1. 4H-SiC (space group P63mc), Cl on C's site next to Sc on Si's site, 4H polytype, charge +1, spin 1/2, on the quasi-cubic site of C and the quasi-cubic site of Si, about Cs symmetry, nucleus: Cl with 3 Si at 2.24 to 2.53 Å and 1 Sc at 2.49 Å, part of the defect, 2.53 Å from the atom with the most spin: r2SCAN on HSE06 geometries Voronoi spin population of the atom 0.023 electrons
2. ordered Hf<sub>0.5</sub>Zr<sub>0.5</sub>O<sub>2</sub> (space group Pc), complex of a silicon dopant on a hafnium site and an oxygen vacancy, polar orthorhombic phase, Hf and Zr in alternate (001) planes, charge +1, spin 1/2, on the O site with 2 Hf and 2 Zr at a mean 2.19 Å, about C1 symmetry, nucleus: Hf with 6 O at 2.02 to 2.28 Å, with the most spin: HSE06 (remark: this charge is never the stable one) Voronoi spin population of the atom 0.272 electrons, PAW-sphere s spin population of the atom 0.004 electrons, p-projected spin magnetization within the atom's PAW sphere 0.007 electrons, N<sub>d</sub>↑ − N<sub>d</sub>↓ in the atom's PAW sphere 0.142 electrons